First-principles data

La2Bi2Th3O12 (I4/mmm)
functional: r²SCAN+rVV10
atomic volume: 15.8 Å³/atom